Calculated properties

Task: estimate the rVV10 result for monoclinic In₄SeS₃ (Cm).
Answer: lowest ω_opt(Γ) (< 0 if imaginary) 42.74 cm-1

Q: What does HSE06 give for orthorhombic Re₂CoSn₃ (Cmmm) (remark: doubtful: the cells may be in different spin or electronic states, so their differences needn't come from the stated change)?
A: The lowest ω_opt(Γ) (< 0 if imaginary) is -155.7 cm-1.

Task: estimate the HSE06 result for cubic WGe (P2₁3) (-4.5% uniaxial strain along [111]).
Answer: lowest ω_opt(Γ) (< 0 if imaginary) 59.83 cm-1

Q: What does HSE06 give for CdZn3O4 (P-4m2) (-0.5% uniaxial strain along [001])?
A: The lowest ω_opt(Γ) (< 0 if imaginary) is 72.84 cm-1.

Task: estimate the PET-OMAD-S (machine-learned potential) result for tetragonal Nb₃Mo₂Rh (P4/mmm).
Answer: lowest ω_opt(Γ) (< 0 if imaginary) 80.43 cm-1

Task: estimate the PET-OMAD-S (machine-learned potential) result for tetragonal Ti₃Ta₃C₄N₂ (P4mm).
Answer: lowest ω_opt(Γ) (< 0 if imaginary) 79.52 cm-1

Q: What does PBEsol give for monoclinic GeHfN₂O (Cm)?
A: The lowest ω_opt(Γ) (< 0 if imaginary) is 88.69 cm-1, the mean electronic dielectric constant ε_∞ is 4.225, the κ_l,avg (300 K) is 7.262 W/(m·K), the Tr(κ_L)/3 at 300 K with zero isotopic mass variance is 7.302 W/(m·K) and the long-wavelength index of refraction (isotropic average) is 2.055.

Task: estimate the PBEsol result for tetragonal Ca₂Ir₂AlSi (P4mm).
Answer: lowest ω_opt(Γ) (< 0 if imaginary) 133.6 cm-1, basal-plane resistivity due to electron-phonon scattering at 300 K 26.39 uOhm cm, e-ph resistivity at 300 K (I ∥ c) 24.87 uOhm cm, EPC constant λ 0.228 and electronic MFP λ_e (T = 300 K) 8.363 nm